## ZrNi4Sn in F-43m, spin polarization neglected
DFT-r2SCAN results
ΔH_f: -0.35 eV per atom

## PbBi12O20 sillenite
DFT-r2SCAN results
ΔH_f: -1.25 eV per atom

## NaHf2N3 in P-3m1
DFT-r2SCAN results
ΔH_f: -1.66 eV per atom

## ordered Ca4Ta5.5Nb0.5O19 in P2
r2SCANh results
ΔH_f: -3.19 eV per atom

## SbO2 (antimony tetroxide) in Pnna
DFT-r2SCAN results
ΔH_f: -1.49 eV per atom
experiment: Sb2O4 (phase not stated): formation enthalpy = -209.8 kcal/mol, or -1.516 eV/atom (calorimetry)

## pyrite iron disulfide, spin polarization neglected
DFT-r2SCAN results
ΔH_f: -0.51 eV per atom
experiment: FeS2 (pyrite, Pa-3): formation enthalpy = -171.5 kJ/mol, or -0.5925 eV/atom (298 K)

## BiInTe in Pnma
DFT-r2SCAN results
ΔH_f: -0.33 eV per atom

## D019 Fe3Sn in P63/mmc
DFT-r2SCAN results
ΔH_f: 0.07 eV per atom

## Cu16Zn7CrSn8Se24S8 in P1
DFT-r2SCAN results
ΔH_f: -0.48 eV per atom

## Ce2NiRu in P2_1/c
DFT-r2SCAN results
ΔH_f: -0.33 eV per atom

## Y5AsTe4 in R-3m
r2SCAN+rVV10 results
ΔH_f: -1.63 eV per atom

## La7Os4C9 in C2/m
DFT-r2SCAN results
ΔH_f: -0.40 eV per atom

## Mg7InV8O16 in P-1
DFT-HSE06 results
ΔH_f: -2.46 eV per atom

## ZnNi2SbO6 in R3
DFT-r2SCAN results
ΔH_f: -1.37 eV per atom

## CuSnPSe in R3m
r2SCAN+rVV10 results
ΔH_f: -0.23 eV per atom

## ordered GeTe0.5Se0.5 in Pmc2_1
r2SCAN+D4 results
ΔH_f: -0.10 eV per atom